Calculated properties

Within r²SCAN+rVV10, trigonal AlInSb2 (P3m1, no. 156) is found to have a volume of 31.8 Å³ per atom.

Within DFT (r2SCAN), orthorhombic B4Mn2Sc (Immm, no. 71) is found to have a largest atomic moment of 2.54 μB, a magnetisation of 0.00 T, a size of the spin polarisation at Fermi level of 0.0 % and a lead of parallel spins over the best other order of -13 meV per magnetic atom.

ZrSn2 (Fddd) was studied in r²SCAN+rVV10, from the optical spectrum, where its plasma energy of the free electrons equals 4.73 eV.

Within r²SCAN+rVV10, cubic La3OSn (Pm-3m, no. 221) is found to have a volume of 25.6 Å³ per atom.

monoclinic Bi2BrLaS4 (C2/m, no. 12) was studied in r²SCAN+rVV10, where its formation energy equals -1.12 eV per atom.

matlockite-type BrCaF was studied in hybrid DFT (HSE06), where its theoretical band gap equals 6.49 eV.

Within hybrid DFT (HSE06), trigonal CoNaSe2 (P-3m1, no. 164) is found to have a theoretical band gap of 1.29 eV.

Within DFT-PBEsol, cubic Ba2CdZn (Fm-3m, no. 225) is found to have a phonon-limited resistivity at 300 K along the best direction of 25.23 μΩ cm, a ratio of the highest to the lowest resistivity by direction of 1.00, a phonon-limited resistivity at 77 K by Ziman's formula of 5.74 μΩ cm, a rise of the phonon-limited resistivity with temperature at 300 K of 0.339 % per K, a Drude lifetime of the electrons at 300 K of 8.4 fs and a plasma energy in PBEsol of 4.81 eV.

tetragonal TcTi2W4 (I4/mmm, no. 139) was studied in phonons alone in r²SCAN, at 300 K, where its mean free path of electrons at 300 K in r2SCAN equals 10.6 nm.

Within DFT (r2SCAN), Ca3AlN (Pm-3m) is found to have a formation energy of -0.59 eV per atom.

Within hybrid DFT (HSE06), hexagonal antiperovskite Ba3NSb is found to have a theoretical band gap of 1.43 eV.

Within r²SCAN+rVV10, trigonal B3ClHf2 (P-3m1, no. 164) is found to have a net magnetic moment of 0.00 μB per atom.

monoclinic Ca4NaS12Ta3 (P2_1/c, no. 14) was studied in hybrid DFT (HSE06), where its theoretical band gap equals 3.48 eV.

monoclinic Cu3NaSe2 (C2/m, no. 12) was studied in r²SCAN+rVV10, where its volume equals 17.5 Å³ per atom.

Within r²SCAN+rVV10, orthorhombic N3Rb (Immm, no. 71) is found to have a shear modulus of 4.6 GPa and a Young's modulus of 12.7 GPa.

Within DFT (r2SCAN), cubic LiNiSiZn (F-43m, no. 216) is found to have a resistivity at 300 K of a square wire 8 nm wide in r2SCAN of 17.1 μΩ cm.

hexagonal B2LuRh3 (P6/mmm, no. 191) was studied in DFT-PBEsol, where its lowest plasma frequency of any direction equals 2.71 eV, its highest plasma frequency of any direction equals 7.59 eV, its root-mean-square Fermi velocity equals 5.80 10⁵ m/s, its resistivity times mean free path equals 12.6 10⁻¹⁶ Ω m², its resistivity times mean free path, along the best axis equals 5.6 10⁻¹⁶ Ω m² and its resistivity times mean free path, along the worst axis equals 32.7 10⁻¹⁶ Ω m².

Within HSE06, of the electrons alone, at long wavelengths, cubic In2O4Sr (Fd-3m, no. 227) is found to have a refractive index of 1.887 and a birefringence of 0.000.

tetragonal NiP2PdTb (I-4m2, no. 119) was studied in PBEsol, quasi-harmonic to first order, where its mean linear thermal expansion at 300 K by PBEsol equals 13.4 10⁻⁶/K, its mean linear thermal expansion from 300 to 1000 K by PBEsol equals 14.2 10⁻⁶/K, its mean Grüneisen parameter at 300 K by PBEsol equals 2.39 and its thermal pressure coefficient at 300 K by PBEsol equals 6.09 MPa/K.

rhombohedral Bi6O12U (R-3, no. 148) was studied in hybrid DFT (HSE06), where its theoretical band gap equals 3.31 eV.

trigonal Ga2Mn2S5 (P-3m1, no. 164) was studied in r²SCAN+rVV10, where its mean electron effective mass equals 0.27 electron masses.

CaBeC (P63/mmc) was studied in DFT (r2SCAN), where its density equals 2.74 g/cm³, its energy above competing phases equals 221 meV/atom and its cohesive energy equals 4.50 eV/atom.

Within DFT (r2SCAN), hexagonal Hg2Tl (P6_222, no. 180) is found to have a formation energy of -0.02 eV per atom.

orthorhombic Cu3ITe (Pmm2, no. 25) was studied in r²SCAN+rVV10, where its volume equals 22.5 Å³ per atom.